First-principles data

| crystal | case | theory | remark | classical barrier for hole capture at charge state -1 (configuration-coordinate diagram) [eV] |
|---|---|---|---|---|
| ferroelectric orthorhombic HfO2 | N-for-O substitution, O site type: 4 × Hf at mean 2.18 Å, spin polarization 1 μB at q = 0 and 0 μB at q = -1, metastable minimum used for q = 0 | HSE06 | from an extrapolated curve; such barriers missed their lab check, and real ones can be far lower | 0.06 |